Simulation summary

CaMnO6W [P312, no. 149]
functional: LAK
total magnetic moment per atom: 0.33 μB/atom